Task: estimate the r²SCAN result for sinhalite (MgAlO(BO3)).
Answer: ΔE_f -3.00 eV/atom

Q: What does r2SCAN+rVV10 give for the Sb1 Sn5 Te4 (10-17) surface [R-3m, no. 166]?
A: The electron work function is 4.50 eV.

Task: estimate the r²SCAN result for Cu1 Na3 O2 [P4_2/mnm, no. 136].
Answer: κ_lat along the a axis at 300 K from the phonon Boltzmann equation in r2SCAN 2.51 W/(m K), κ_L along b at 300 K (r2SCAN, phonon BTE) 2.51 W/(m K), c-axis lattice thermal conductivity at 300 K from the Boltzmann transport equation with r2SCAN 3.20 W/(m K), κ-weighted median phonon MFP (r2SCAN, BTE, 300 K) 20.9 nm, isotopically pure average lattice thermal conductivity at 300 K (r2SCAN, BTE) 2.75 W/(m K) and 4ph scattering rate Γ_4ph normalised by the total rate for heat-carrying modes at 300 K (BTE with r2SCAN force constants) 12.0 %

Task: estimate the r2SCAN+rVV10 result for P2 Rb4 Se9 [C2/c, no. 15].
Answer: magnetization M 0.00 μB/atom

Task: estimate the HSEsol, of the electrons alone, at long wavelengths result for In4SnS8 [R3m].
Answer: n_max − n_min 0.044 and optical index n 2.513

Task: estimate the r²SCAN result for the Al2 Cu2 S1 Se3 (001) surface [C2, no. 5].
Answer: surface formation energy 0.51 J m⁻²

Task: estimate the Boltzmann equation in r2SCAN+rVV10 result for Al1 Ge2 Sb1 [I-42d, no. 122].
Answer: max/min LTC anisotropy at 300 K (DFT-r2SCAN + BTE) 1.20, smallest principal value of the lattice thermal conductivity tensor at 300 K from the Boltzmann transport equation with r²SCAN 16.75 W/(m K), r2SCAN+vdW average phonon linewidth-to-frequency ratio at 300 K 0.4 % and mean κ_lat at T = 300 K obtained by solving the phonon Boltzmann equation with r2SCAN force constants 18.99 W/(m K)

Q: What does r2SCAN+rVV10 give for Er1 Nd6 Te8 [Fm-3m, no. 225]?
A: The ΔE_f is -1.70 eV/atom.

Task: estimate the r²SCAN result for InGaTe [Imma].
Answer: bulk modulus B_0 29 GPa

Q: What does Boltzmann equation in r2SCAN+rVV10 give for CoGa2S4 [I-4] (remark: without scattering by spins)?
A: The max/min LTC anisotropy at 300 K (DFT-r2SCAN + BTE) is 1.27, the smallest principal value of the lattice thermal conductivity tensor at 300 K from the Boltzmann transport equation with r²SCAN is 14.78 W/(m K) and the isotropically averaged lattice contribution to the thermal conductivity at 300 K (vdW-corrected r2SCAN) is 16.09 W/(m K).

Q: What does GGA-PBEsol give for Bi2 Hg1 [P-3m1, no. 164]?
A: The magnetization M is 0.00 μB/atom.

Q: What does r²SCAN give for Hf8C3N2 [C2/m]?
A: The cell volume per atom is 14.8 Å³ per atom.

Q: What does r2SCAN0 give for Ge1 O5 Sr3 [I4/mcm, no. 140]?
A: The cell volume per atom is 14.6 Å³ per atom.

Task: estimate the Boltzmann equation in the hybrid HSE06 result for Cu2HgSiS4 [Pmn21] (temperature: 300).
Answer: direction-averaged lattice thermal conductivity κ_lat at 300 K from the HSE06 phonon BTE 1.81 W/(m K), HSE06-BTE average phonon linewidth normalized by frequency at 300 K 4.43 % and proportion of lattice thermal conductivity due to interband phonon tunnelling at 300 K (Boltzmann transport, HSE06) 7.87 %

Task: estimate the r²SCAN result for B6 C3 Hf1 Th2 [P6/mmm, no. 191].
Answer: magnetization M 0.00 μB/atom

Task: estimate the r²SCAN result for Al1 Ge1 Mn6 [C2/m, no. 12].
Answer: D_calc 6.33 g/cm³, E_hull (compound itself excluded from the hull) 5 meV per atom, cohesive energy 3.52 eV/atom and Fermi-level density of states 0.64 per eV per atom